Co₂MgO₃ (space group Imm2, no. 44); SevenNet-0 (machine-learned potential) (remark: not the ground state); mean atomic volume: 12 Å³/atom
Co₆CuRuTa₄ (space group Cm, no. 8); PET-OMat-S (machine-learned potential); mean atomic volume: 13 Å³/atom
Al₂BiLaO₆ (space group P3̄m1, no. 164); SevenNet-0 (machine-learned potential); mean atomic volume: 13 Å³/atom
Co2PtNi2 (space group R3m), +2.4% biaxial strain in the (11-20) plane; EAM (force field); mean atomic volume: 12 Å³/atom